{"compound": "barium strontium manganese sulfide (BaSrMnS3)", "space_group": "Pnma, No. 62", "method": "r2SCAN+rVV10", "r.m.s. amplitude of vibration of barium parallel to the a axis at 298 K [Å]": 0.096, "Ba rms displacement from equilibrium along b, ⟨u_b²⟩^(1/2), at 298 K [Å]": 0.097, "Ba c-axis RMS displacement at 298 K [Å]": 0.096, "r.m.s. amplitude of vibration of strontium parallel to the a axis at 298 K [Å]": 0.098, "Sr rms displacement from equilibrium along b, ⟨u_b²⟩^(1/2), at 298 K [Å]": 0.091, "Sr c-axis RMS displacement at 298 K [Å]": 0.103}
{"compound": "D024 TiPt3", "space_group": "P63/mmc, No. 194", "method": "r2SCAN", "Ti c-axis RMS displacement at 298 K [Å]": 0.070, "root-mean-square displacement of titanium perpendicular to the c axis at 298 K [Å]": 0.069, "Pt c-axis RMS displacement at 298 K [Å]": 0.064, "root-mean-square displacement of platinum perpendicular to the c axis at 298 K [Å]": 0.063}
{"compound": "BiPO4", "space_group": "P21/m, No. 11", "method": "r2SCAN", "r.m.s. amplitude of vibration of bismuth parallel to the a axis at 298 K [Å]": 0.085, "Bi rms displacement from equilibrium along b, ⟨u_b²⟩^(1/2), at 298 K [Å]": 0.085, "Bi c-axis RMS displacement at 298 K [Å]": 0.086, "r.m.s. amplitude of vibration of phosphorus parallel to the a axis at 298 K [Å]": 0.080, "P rms displacement from equilibrium along b, ⟨u_b²⟩^(1/2), at 298 K [Å]": 0.075, "P c-axis RMS displacement at 298 K [Å]": 0.075}
{"compound": "BaAlSi4O3N5", "space_group": "Cmc21, No. 36", "method": "r2SCAN", "r.m.s. amplitude of vibration of nitrogen parallel to the a axis at 298 K [Å]": 0.080, "N rms displacement from equilibrium along b, ⟨u_b²⟩^(1/2), at 298 K [Å]": 0.087, "N c-axis RMS displacement at 298 K [Å]": 0.066}
{"compound": "scandium indium sulfide (ScInS3)", "space_group": "Cmc21, No. 36", "method": "r2SCAN+rVV10", "r.m.s. amplitude of vibration of scandium parallel to the a axis at 298 K [Å]": 0.097, "Sc rms displacement from equilibrium along b, ⟨u_b²⟩^(1/2), at 298 K [Å]": 0.111, "Sc c-axis RMS displacement at 298 K [Å]": 0.098, "r.m.s. amplitude of vibration of indium parallel to the a axis at 298 K [Å]": 0.100, "In rms displacement from equilibrium along b, ⟨u_b²⟩^(1/2), at 298 K [Å]": 0.150, "In c-axis RMS displacement at 298 K [Å]": 0.097}
{"compound": "SrAl2Ge2O8", "space_group": "P-3, No. 147", "method": "r2SCAN", "O c-axis RMS displacement at 298 K [Å]": 0.097, "root-mean-square displacement of oxygen perpendicular to the c axis at 298 K [Å]": 0.107}
{"compound": "Sc7BCl12", "space_group": "R3", "method": "r2SCAN", "Sc c-axis RMS displacement at 298 K [Å]": 0.093, "root-mean-square displacement of scandium perpendicular to the c axis at 298 K [Å]": 0.094, "B c-axis RMS displacement at 298 K [Å]": 0.090, "root-mean-square displacement of boron perpendicular to the c axis at 298 K [Å]": 0.091, "Cl c-axis RMS displacement at 298 K [Å]": 0.111, "root-mean-square displacement of chlorine perpendicular to the c axis at 298 K [Å]": 0.112}
{"compound": "lanthanum aluminum chromium selenide (La3AlCrSe7)", "space_group": "P1, No. 1", "method": "r2SCAN+rVV10", "r.m.s. amplitude of vibration of chromium parallel to the a axis at 298 K [Å]": 0.102, "Cr rms displacement from equilibrium along b, ⟨u_b²⟩^(1/2), at 298 K [Å]": 0.099, "Cr c-axis RMS displacement at 298 K [Å]": 0.099, "r.m.s. amplitude of vibration of selenium parallel to the a axis at 298 K [Å]": 0.110, "Se rms displacement from equilibrium along b, ⟨u_b²⟩^(1/2), at 298 K [Å]": 0.099, "Se c-axis RMS displacement at 298 K [Å]": 0.099}
{"compound": "NiSnTeO6", "space_group": "P-31c, No. 163", "method": "r2SCAN+U", "O c-axis RMS displacement at 298 K [Å]": 0.073, "root-mean-square displacement of oxygen perpendicular to the c axis at 298 K [Å]": 0.067}
{"compound": "PbSb2O6-type CaSb2O6", "method": "r2SCAN", "Ca c-axis RMS displacement at 298 K [Å]": 0.076, "root-mean-square displacement of calcium perpendicular to the c axis at 298 K [Å]": 0.086, "Sb c-axis RMS displacement at 298 K [Å]": 0.074, "root-mean-square displacement of antimony perpendicular to the c axis at 298 K [Å]": 0.058, "O c-axis RMS displacement at 298 K [Å]": 0.086, "root-mean-square displacement of oxygen perpendicular to the c axis at 298 K [Å]": 0.080}
{"compound": "Na5SnP3", "space_group": "P21/c", "method": "r2SCAN", "r.m.s. amplitude of vibration of sodium parallel to the a axis at 298 K [Å]": 0.148, "Na rms displacement from equilibrium along b, ⟨u_b²⟩^(1/2), at 298 K [Å]": 0.158, "Na c-axis RMS displacement at 298 K [Å]": 0.159, "r.m.s. amplitude of vibration of tin parallel to the a axis at 298 K [Å]": 0.098, "Sn rms displacement from equilibrium along b, ⟨u_b²⟩^(1/2), at 298 K [Å]": 0.102, "Sn c-axis RMS displacement at 298 K [Å]": 0.099}
{"compound": "cesium copper sulfide (CsCu3S2)", "space_group": "P-3m1, No. 164", "method": "r2SCAN+rVV10", "Cs c-axis RMS displacement at 298 K [Å]": 0.170, "root-mean-square displacement of cesium perpendicular to the c axis at 298 K [Å]": 0.161, "Cu c-axis RMS displacement at 298 K [Å]": 0.170, "root-mean-square displacement of copper perpendicular to the c axis at 298 K [Å]": 0.149, "S c-axis RMS displacement at 298 K [Å]": 0.152, "root-mean-square displacement of sulfur perpendicular to the c axis at 298 K [Å]": 0.154}
{"compound": "Sr2PdHfO6", "space_group": "P21/c", "method": "r2SCAN", "r.m.s. amplitude of vibration of strontium parallel to the a axis at 298 K [Å]": 0.081, "Sr rms displacement from equilibrium along b, ⟨u_b²⟩^(1/2), at 298 K [Å]": 0.086, "Sr c-axis RMS displacement at 298 K [Å]": 0.082, "r.m.s. amplitude of vibration of palladium parallel to the a axis at 298 K [Å]": 0.047, "Pd rms displacement from equilibrium along b, ⟨u_b²⟩^(1/2), at 298 K [Å]": 0.047, "Pd c-axis RMS displacement at 298 K [Å]": 0.048}
{"compound": "kagome CoSn", "method": "r2SCAN", "Co c-axis RMS displacement at 298 K [Å]": 0.079, "root-mean-square displacement of cobalt perpendicular to the c axis at 298 K [Å]": 0.075, "Sn c-axis RMS displacement at 298 K [Å]": 0.076, "root-mean-square displacement of tin perpendicular to the c axis at 298 K [Å]": 0.077}
{"compound": "inverse weberite MnFeF5·2H2O", "method": "r2SCAN+U", "r.m.s. amplitude of vibration of manganese parallel to the a axis at 298 K [Å]": 0.090, "Mn rms displacement from equilibrium along b, ⟨u_b²⟩^(1/2), at 298 K [Å]": 0.100, "Mn c-axis RMS displacement at 298 K [Å]": 0.110, "r.m.s. amplitude of vibration of iron parallel to the a axis at 298 K [Å]": 0.076, "Fe rms displacement from equilibrium along b, ⟨u_b²⟩^(1/2), at 298 K [Å]": 0.081, "Fe c-axis RMS displacement at 298 K [Å]": 0.097}
{"compound": "sodium tin chloride (NaSn2Cl5)", "space_group": "Pnnm, No. 58", "method": "r2SCAN+rVV10", "r.m.s. amplitude of vibration of chlorine parallel to the a axis at 298 K [Å]": 0.166, "Cl rms displacement from equilibrium along b, ⟨u_b²⟩^(1/2), at 298 K [Å]": 0.164, "Cl c-axis RMS displacement at 298 K [Å]": 0.152}